Within r2SCAN+rVV10, copper ditelluride [P-3m1] is found to have a spectral width of the hyperbolic regime of 0.00 eV and a mean ε2 over 800–2500 nm (interband only, no Drude term) of 51.